Calculated properties

LaPd2Al2 [I4/mmm] by r2SCAN → E_f -0.8 eV per atom